Calculated properties

At the ωB97X-D3(BJ) level, gas-phase ligand exchange between RuCl4 and Si2H6 to form RuHCl3 and SiH3SiH2Cl (remark: a ground state's spin is unsure) shows a Ru-Cl distance (reacting bond in the first reactant) of 2.16 Å, a Ru-Cl Mayer bond order (reacting bond in the first reactant) of 1.10 and a Hirshfeld charge on the Ru in the first reactant of 0.51 e.
At the ωB97X-D3(BJ) level, the gas-phase protolysis transition state [RuCl4···HN(CH3)2]‡ leading to Ru(N(CH3)2)Cl3 + HCl (singlet reaction channel) shows a Ru-Cl distance (breaking bond) of 2.65 Å, a Ru-Cl Mayer bond order (breaking bond) of 0.41, a H-N distance (breaking bond) of 1.69 Å, a H-N Mayer bond order (breaking bond) of 0.10, a Ru-N distance (forming bond) of 1.92 Å and a Ru-N Mayer bond order (forming bond) of 0.94.